DFT results

Compound & Symmetry & System & lab value & Functional & Remark & E_vac − E_CBM [eV] \\
\hline
NaIO2F2 & Cmcm & (110) surface, ending in half a plane of Na over F, from the bulk band edges & - & r2SCAN meta-GGA & - & 2.2 \\
Cu2HgSiSe3S & Cm & (110) facet, top layer a half layer of Hg, then Se, from the bulk band edges & - & HSE06 hybrid DFT & - & 4.2 \\
rock-salt burnt lime & Fm-3m & (100) facet, top layer CaO, then CaO, from the bulk band edges & CaO (Fm-3m): electron affinity 1 eV & HSE06 hybrid DFT & - & -0.3 \\
ordered ZnTe0.75Se0.25 & P-43m & (100) facet, top layer a half layer of Zn, then TeSe, from the bulk band edges & - & r2SCAN+rVV10 & - & 3.7 \\
HgCd3Te4 & P-4m2 & (001) surface, ending in half a plane of Hg over Te, from the bulk band edges & - & r2SCAN+rVV10 & - & 4.5 \\
Sr2ZnBiP & P2_1/m & (10-1) facet, top layer Bi, then Sr, from the bulk band edges & - & HSE06 hybrid DFT & - & 2.7 \\
strontium metaniobate (SrNb2O6) & C2/m & (010) facet, top layer SrNb2O6, then SrNb2O6, from the bulk band edges & - & HSE06 hybrid DFT & - & 2.6 \\
praseodymium oxytelluride (Pr2O2Te) & I4/mmm & (001) facet, top layer a half layer of Te, then Pr, from the bulk band edges & - & r2SCAN meta-GGA & 4f levels left out & 4.1 \\